ordered In0.5Al0.5P0.5Sb0.5 (Pmm2, No. 25), +1.5% biaxial strain parallel to (010), zero out-of-plane strain
functional: r²SCAN
⟨dNN⟩: 2.557 angstrom
shortest In–neighbor distance in the first coordination shell: 2.614 angstrom
largest In–ligand distance in the first coordination shell: 2.798 angstrom

CuCo2MnGe2 (P-3m1, No. 164), +2.25% shear, axes [1-100] and [0001]
functional: GGA-PBEsol
⟨dNN⟩: 2.404 angstrom
shortest Co–neighbor distance in the first coordination shell: 2.324 angstrom
largest Co–ligand distance in the first coordination shell: 2.692 angstrom